First-principles data

With rev-vdW-DF2, we obtain for CH3C(O)CCHC(CCH)CH(CH)CH2(a) → CH3C(O)CCHC(CCH)CH(C)CH2(a) + H(a) on the Ru(10-15) facet (remark: this method missed its lab check) an activation barrier from the adsorbed reactant of 0.41 eV.
With harmonic transition-state theory on r2SCAN+rVV10//rev-vdW-DF2, we obtain for Zn(C2H5)–acac bond cleavage in Zn(C2H5)(acac)*, leaving Zn(C2H5)* and acac*, on Ir(111) (acac: acetylacetonate) (remark: the same calculation in rev-vdW-DF2 missed its lab check on barriers) a log10 of the forward rate constant in s⁻¹ (200 °C) of 6.7, a log10 of the forward rate constant in s⁻¹ (300 °C) of 8.3, a log10 of the forward rate constant in s⁻¹ (400 °C) of 9.4, a log10 of the backward rate constant in s⁻¹ (300 °C, per site at unit coverages) of 10.5 and a log10 of the reaction probability per collision from the gas (300 °C) of 0.0.
With RPBE + Boltzmann transport, we obtain for Pd5ZnP (P4/mmm) (remark: the same calculation in r2SCAN missed its lab check) a phonon-limited resistivity at 673 K (along a) of 36.1 μΩ cm, a phonon-limited resistivity at 673 K (along c) of 30.3 μΩ cm and a phonon-limited resistivity at 673 K (averaged over directions) of 33.9 μΩ cm.
With r2SCAN + Landauer transport, we obtain for the bcc Mo(110) / MnP-type PtSi(010) junction (from bottom to top, interface supercell of 14:3 surface cells, strain no more than 2.1%, close-packed rows 6° off those of the crystal before) (remark: this method missed its lab check on sharp joins of pure metals; an idealized interface) a specific resistance of 2.43 fΩ m², a mean electron reflection probability (incident from the lower Mo) of 78.4 %, a mean electron reflection probability (incident from the upper PtSi) of 41.7 % and a Landauer conductance per area of 0.2466 ×10¹⁵ S/m².
Calculations on the transition state of the gas-phase silylation Pt(acac)2 + SiH4 → Pt(SiH3)(acac) + Hacac (singlet path, step 2 of 2; Hacac: acetylacetone (enol), acac: acetylacetonate) with ωB97X-D3(BJ) yield a H-O distance (bond that the reaction forms) of 1.90 Å and a H-O Mayer bond order (bond that the reaction forms) of 0.05.
Calculations on adsorbed CH3N(C)CH2C on Ni(111) with RPBE//rev-vdW-DF2 (remark: the same calculation in rev-vdW-DF2 missed its lab check) yield a formation energy (against CH4(g), NH3(g) and H2(g)) of 5.96 eV.
Calculations on the reaction Si-O + HBr → Si-Br + H-O of one molecule with one Si-O bond in amorphous SiO2 (at one 1.63 Å bond picked for a low transition state, with the attacked Si bonded to 4 O, and the leaving O to 2 Si at an angle of 122° to the bond, before the molecule comes) with r2SCAN+rVV10 (remark: a learned potential made the glass) yield a Bader charge of the attacked Si of 3.25 e and a Bader charge of the leaving O of -1.62 e.
With PBEsol on r2SCAN+rVV10 geometries, we obtain for TiO2:Zn,Ta (rutile, 2 Zn_Ti + 4 Ta_Ti in 12 f.u.) (lowest arrangement found, stress-free, space group Cmm2, the ideal rutile cell's axes a ≤ b) (remark: not checked against measurements) a mean Born effective charge of Ta along a of 7.72 e, a mean Born effective charge of Ta along b of 7.72 e, a mean Born effective charge of Ta along c of 7.77 e, a mean Born effective charge of Ti along a of 5.84 e, a mean Born effective charge of Ti along b of 5.84 e and a mean Born effective charge of Ti along c of 6.54 e.